DFT results

Compound & Symmetry & System & Method & Remark & E_form (EF at midgap) [eV] & Most stable charge state with the Fermi level at midgap [e] & Defect formation energy of the +3 charge state for EF at the valence band edge [eV] & Defect formation energy of the +1 charge state for EF at the valence band edge [eV] & Defect formation energy of the 0 charge state for EF at the valence band edge [eV] & Defect formation energy of the -1 charge state for EF at the valence band edge [eV] \\
\hline
cubic Sc2O3 & Ia-3 & interstitial B, with the pure elements as reservoirs & hybrid DFT (HSE06) & a lower state may be missing; not checked against measurements & -0.45 & 3 & -9.02 & -0.37 & 4.25 & 9.01 \\